First-principles data

Within r2SCAN+rVV10, a Cl atom (bonded to Zn of the surface; accepting 2 H bonds from O) of reacted MoO2Cl2 (split into ClHMoO3 (with OH from the slab, with no bond to the surface) and Cl (on Zn)) on hydroxylated wurtzite ZnO(10-10), with 3.0 terminal OH, 3.0 bridging OH and 3.0 H2O per nm² of surface (surface concentration Γ = 0.75 nm⁻²) (remark: other products may be lower) is found to have a bond length Cl-Zn (to the surface) of 2.25 Å, a shortest hydrogen-bond length from H to its acceptor (accepted from O) of 2.31 Å and a height above the adsorbate-free surface's top heavy atom of 0.5 Å.